orthorhombic GeS<sub>2</sub>Sn (Pmn2<sub>1</sub>) by HSE06 hybrid DFT -> calculated smallest direct band-gap energy E<sub>g</sub>,dir 1.80 eV